First-principles data

We ran rev-vdW-DF2 on C7H8O2Te [P-1] (uniaxially strained by +1.5% along [010], zero transverse strain) (remark: doubtful: a control may not isolate what it is meant to, or may not be quite as described) and found that its theoretical band gap is 2.1 eV.